With DFT (r2SCAN), we obtain for an O atom (of a hydroxyl; neighbours Zn at 2.08 Å (which has 4 O), Zn at 2.13 Å (4 O), In at 2.17 Å (5 O); H at 0.971 Å; 0.97 Å from the defect) at interstitial H (charge -1; as a hydroxyl; nearest metals Zn at 2.5 Å, In at 2.6 Å, Zn at 2.6 Å, In at 3.0 Å and Zn at 3.0 Å) in low-density non-crystalline InGaZnO4 (mass density 4.75 g/cm³) (remark: not checked against measurements; a learned potential made the glass; it may ionize in a larger cell; metals trap two of the electrons, and in HSE06 such forms are almost never as stable as charge +1; without the cell's charged background, about 0.2 eV higher per unit of positive charge; with the core hole its sign may differ) an initial-state contribution to the O 1s binding energy shift from the average over O atoms in the defect-free film of 1.14 eV and an initial-state O 1s core-level shift (CLS) from the same atom's binding energy in the pristine structure of 1.43 eV. Calculations on an O atom (bonded to 3 In and 2 Zn; 2.60 Å from the defect) at an O vacancy holding two H (charge 0; as two H on metals; the missing O was bonded to 1 In and 3 Zn; nearest metals Zn at 2.1 Å, Zn at 2.1 Å, Zn at 2.3 Å, In at 2.3 Å and Zn at 3.2 Å) in a-InZnO (In:Zn = 1:3) with DFT (r2SCAN) (remark: not checked against measurements; a learned potential made the glass; with the core hole its sign may differ) yield an initial-state contribution to the O 1s binding energy shift from the average over O atoms in the defect-free film of -0.05 eV and an initial-state O 1s core-level shift (CLS) from the same atom's binding energy in the pristine structure of -0.20 eV.